Calculated properties

Compound, Symmetry, Case, Theory, Remark, Result, expt.
In6Se7, "P2_1/m, #11", -, PBE, doubtful: it includes the strain energy of another functional's geometry, formation energy -0.48 eV/atom, -
CrAlO2Cl2, "Pmm2, #25", +3% uniaxial strain along [010], HSE06, -, largest spin moment on one atom 2.936 μB, -
SrAl2ZrO6, "R32, #155", at 6 GPa, PBE, -, electron effective mass 1.40 m_e, -
PbSnSSe, "P4/mmm, #123", -, PBEsol, -, volume 26.1 Å³/atom, -
In2Ga3P2As3, "Cm, #8", -, PBE, doubtful: it includes the strain energy of another functional's geometry, formation energy -0.29 eV/atom, -
Ga4P3As, "Amm2, #38", -, GW (G0W0 from PBE), -, theoretical smallest direct gap 2.057 eV, -
Pb3NiRhO6, "R-3c, #167", -, PBE+U, -, largest spin moment on one atom 1.750 μB, -
Mg3S2Se, P3m1, -, r2SCAN, without LO-TO splitting, highest zone-center phonon 377 cm-1, -
strontium titanate (SrTiO3), "P4mm, #99", +0.8% biaxial strain in the (001) plane, PBEsol, -, strain normal to the (001) plane -0.680 %, -
HfWTi2O8, "P-4m2, #115", "+3% biaxial strain in the (110) plane, other dimensions held", CHGNet 0.3.0 (machine-learned potential), -, "energy relative to the unstrained cell 19.48 meV/atom; mean in-plane stress, positive in tension 7.888 GPa", -
GeSiAs2Cl2, C2, +1.5% biaxial strain in the (001) plane, PBE+D3, -, volume 30.9 Å³/atom, -
Al2B4N5As, "P3m1, #156", -, optB88-vdW, -, theoretical band gap 0.00 eV, -
GeSi5C6, Cm, -, HSE06@PBE, -, theoretical band gap 2.27 eV, -
galena (PbS), Fm-3m, -, optB88-vdW, -, theoretical smallest direct gap 0.596 eV, "smallest direct gap 0.41 eV (rocksalt, 300 K, direct)"
Ga6Te3Se2S, -, "ultrathin sheet, +3% biaxial strain in its plane", HSE06@PBE, -, theoretical smallest direct gap 1.831 eV, -
Al2TeSe, "Cm, #8", -, optB88-vdW, doubtful, electron effective mass 0.42 m_e, -
FeB-type titanium monosilicide, "Pnma, #62", +1% biaxial strain in the (001) plane, PBEsol, -, volume 14.7 Å³/atom, -
Fe7Co5Ni2, "P2/m, #10", "+2% uniaxial strain along [001], other dimensions held", PBEsol, -, magnetic moment 2.06 μB/atom, -
CsPbBrCl2 perovskite, "P4/mmm, #123", -, PET-MAD-S 1.6 (machine-learned potential), -, volume 38.3 Å³/atom, -
Zr3VC4, "Pm-3m, #221", -, r2SCAN, -, density of states within about 0.2 eV of the Fermi level 0.327 states/eV per atom; shear modulus (Hill average) 175.1 GPa; Young's modulus (Hill average) 421.7 GPa; elastic constant C11 484.8 GPa; elastic constant C12 114.0 GPa; elastic constant C44 168.6 GPa, -
Sc2VN3, "P-3m1, #164", +2.4% uniaxial strain along [11-20], LDA, -, "density of states within about 0.2 eV of the Fermi level 0.286 states/eV per atom; energy relative to the unstrained cell 7.545 meV/atom; uniaxial stress, positive in tension 10.21 GPa", -
ZnHgSeTe, R3m, -, LDA, -, volume 27.2 Å³/atom, -
PbSi2N4, I-42d, -, r2SCAN, -, bulk modulus 190 GPa, -
GaAlSb2, "P3m1, #156", -, PBEsol, -, electron effective mass 0.04 m_e, -